With r2SCAN on HSE06 geometries, we obtain for a technetium substitutional on titanium in rutile TiO2 in #136 (charge +2, spin 1/2, about C2 symmetry, nucleus: Ti with 6 O at 1.87 to 2.04 Å, 3.04 Å from the atom with the most spin, mean of 2 alike) (remark: hardly checked against measurements for such a metal; in a test radical the isotropic part was over 25% off the all-electron value) a ⁴⁷Ti isotropic hyperfine coupling constant of -12.4 MHz and a ⁴⁷Ti anisotropic hyperfine coupling b (A∥ = a + 2b) of -1.08 MHz.

Calculations on the titanium–aluminum complex (Ti_Mg–Al_Mg) in MgO (charge 0, spin 3/2, about C2v symmetry, nucleus: Ti with 6 O at 2.23 to 2.24 Å, part of the defect and with the most spin) with DD-PBE0 on HSE06 geometries (remark: transition-metal guests' couplings missed their lab check; much of the isotropic part may be the PAW potential's error; the orbital term is left out, and may be large) yield a ⁴⁷Ti isotropic hyperfine coupling constant of 29.9 MHz.

Calculations on the titanium–scandium complex (Ti_Zr–Sc_Zr) in monoclinic ZrO2 in #14 (charge 0, spin 1/2, about C1 symmetry, nucleus: Ti with 7 O at 1.81 to 2.44 Å, part of the defect, 4.21 Å from the atom with the most spin) with PBEsol on HSE06 geometries (remark: transition-metal guests' couplings missed their lab check; a lower, rearranged state exists) yield a ⁴⁷Ti isotropic hyperfine coupling constant of 0.14 MHz and a ⁴⁷Ti anisotropic hyperfine coupling b (A∥ = a + 2b) of -0.02 MHz.

Calculations on a zinc substitutional on titanium in tetragonal SrTiO3 in #140 (charge -1, spin 1/2, about C1 symmetry, nucleus: Ti with 6 O at 1.86 to 2.04 Å, 1.96 Å from the atom with the most spin) with PBEsol on HSE06 geometries (remark: this charge is never the stable one; some of the distortion may be the host's own) yield a ⁴⁷Ti isotropic hyperfine coupling constant of 3.00 MHz, a ⁴⁷Ti anisotropic hyperfine coupling b (A∥ = a + 2b) of 0.15 MHz, a ⁴⁷Ti QCC of 22.0 MHz and a spin-up minus spin-down electron count in the atom's Voronoi cell of -0.021 electrons.